Simulation summary

* Lu3SCl7 [P3m1]: r2SCAN + spin-orbit coupling r²SCAN bandgap including SOC 4.12 eV